With DFT-HSE06, we obtain for a Ni dopant on an Al site (Ni_Al) in AlN (charge -1, spin 1, about Cs symmetry, nucleus: Al with 4 N at 1.89 to 1.90 Å, 4.95 Å from the atom with the most spin) (remark: the isotropic part lacks core polarization) a ²⁷Al isotropic hyperfine coupling constant of 1.50 MHz and a ²⁷Al anisotropic hyperfine constant b (A∥ = a + 2b) of 0.33 MHz.